[HSE06] Ag1 Cu1 Hg1 S4 Si1 [I-4]: computed smallest direct gap = 1.579 eV
[HSE03] C1 Cl1 N1 [Imm2]: computed smallest direct gap = 6.997 eV, hole mass (harmonic mean over directions) = 1.676 m_e
[r2SCAN+rVV10] O8 Sn1 Sr2 Ti2 [C2/m]: computed smallest direct gap = 3.447 eV
[r2SCAN] TiSnPt2S8 [C2/m]: computed smallest direct gap = 0.970 eV
[HSE06] Ge4 Si3 [C2/m], pressure: 4 GPa: computed smallest direct gap = 1.527 eV
[EV93] H6 Ni1 Pb1 [R-3m]: computed smallest direct gap = 2.739 eV
[rVV10] Al1 In1 S2 Te1 [Cm]: computed smallest direct gap = 0.349 eV
[HSE06] AlCl3 [R-3], on the lattice of CoCl3: computed smallest direct gap = 6.795 eV